Calculated properties

Sn3GeS8, sheet, +3% uniaxial strain along a shortest lattice vector by PBE => electron affinity 5.96 eV
Cs2MgH2F2 in I4/mmm, +1.5% uniaxial strain along [001] by PBEsol => lattice constant a 4.200 Å, lattice constant c 14.84 Å, density 4.188 g/cm³, mean distance to the nearest neighbour 2.291 Å, shortest distance from Mg to its first shell of neighbours 1.961 Å, longest distance from Mg to its first shell of neighbours 2.100 Å
Mo3ReS5Se3 in Pm by GFN1-xTB (tight binding) (remark: doubtful: it relaxed to a cell whose proportions differ from the given one's by over 8%) => bulk modulus 45 GPa
rhombohedral RhCo in R-3m, rhombohedral by PET-OMat-S (machine-learned potential) => energy relative to the P-3m1 structure 1.77 meV/atom
cubic CaSi2 in P4_332, cubic by HSE06 (remark: doubtful: the step to a band edge, which was taken from another method's bands, may not hold here) => calculated band gap 0.00 eV; vs observed: CaSi2 (Cc type, tetragonal): band gap = 0 eV (a metal, no gap)
monoclinic Ga2AlAs3 in Cm, monoclinic, -1% axial strain in the [100] direction by GFN1-xTB (tight binding) => volume 23.1 Å³/atom
orthorhombic Pb2ZrTiO6 in Pmm2, orthorhombic, (001)-plane biaxial strain: +1%, cell clamped out of plane by MACE-MPA-0 (machine-learned potential) (remark: doubtful: it relaxed to a cell whose proportions differ from the given one's by over 8%) => energy relative to the unstrained cell 2.283 meV/atom, mean in-plane stress, positive in tension 2.433 GPa
rhombohedral Li2TaNbO6 in R3, rhombohedral, (0001)-plane biaxial strain: -1.5%, cell clamped out of plane by PBEsol => mean distance to the nearest neighbour 1.932 Å, shortest distance from Nb to its first shell of neighbours 1.886 Å, longest distance from Nb to its first shell of neighbours 2.103 Å
hexagonal HfMn in P-6m2, hexagonal by MACE-MPA-0 (machine-learned potential) (remark: doubtful: it relaxed to a cell whose proportions differ from the given one's by over 8%) => volume 16.5 Å³/atom
Cs2Cd2Cl3Br3 in P-6m2, +1% biaxial strain in the (10-10) plane by PBE => energy relative to the unstrained cell 0.349 meV/atom, mean in-plane stress, positive in tension 0.249 GPa
monoclinic SnGe3S4 in C2/m, monoclinic, -2% isotropic strain within the (001) plane by PBEsol => volume 19.7 Å³/atom
hexagonal NaMg14Nb in P-6m2, hexagonal by PBEsol => formation energy 0.11 eV/atom